DFT results

Crystal	System	Functional	Quadrupole coupling constant CQ(²⁷Al) [MHz]	Integrated spin magnetization in the atom's Voronoi volume [electrons]
AlN	substitutional Hf impurity at the Al site complexed with a H interstitial, charge -1, spin 1/2, about C1 symmetry, nucleus: Al with 4 N at 1.87 to 1.90 Å, 5.38 Å from the atom with the most spin	r2SCAN on HSE06 geometries	2.45	0.009